DFT results

HSE run on WNbTa₂Se₈ [Pmm2, no. 25], point defect N(Se) (next to 1 Ta and 2 W), 1-in-16 replacement finished: DOS within ~0.4 eV of E_F = 0.377 states/eV per atom
MVS run on Rh₂Pt₂Ca₃Ge₄ [Immm, no. 71], neutral point defect v(Pt), 33-atom supercell finished: DOS within ~0.4 eV of E_F = 0.374 states/eV per atom